Computed values

[r²SCAN ΔSCF on r²SCAN+rVV10 geometries] bare monoclinic HfO2(-111), surface Hf atom (bonded to 6 O, and to F of the adsorbate; 1.1 Å below the adsorbate-free surface's top heavy atom) beside intact adsorbed CHF3, coverage 0.76 per nm² (remark: its lab check passed, but had no case like this; less sure for a transition metal in a compound): core-level Hf 4f7/2 binding-energy shift (relative to the substrate's own line) = 0.30 eV, initial-state part of the Hf 4f7/2 shift (relative to the substrate's own line) = 0.20 eV, final-state (screening) part of the Hf 4f7/2 shift (relative to the substrate's own line) = 0.10 eV